Simulation summary

Within PBEsol+DMFT at 600 K, paramagnetic, CaVSi2O6 [C2/c] is found to have a maximum DMFT instantaneous local moment √⟨m_z²⟩ of 3.01 Bohr magnetons, a maximum persistent local moment μ_loc (one Cartesian component, paramagnetic DMFT) of 2.94 Bohr magnetons and a PM-phase electronic gap within DMFT of 2.98 eV.
Within PBEsol+DMFT at 600 K, paramagnetic, orthorhombic BaFeF4 [Cmc21] is found to have a maximum DMFT instantaneous local moment √⟨m_z²⟩ of 3.93 Bohr magnetons, a maximum persistent local moment μ_loc (one Cartesian component, paramagnetic DMFT) of 3.92 Bohr magnetons and a PM-phase electronic gap within DMFT of 5.4 eV.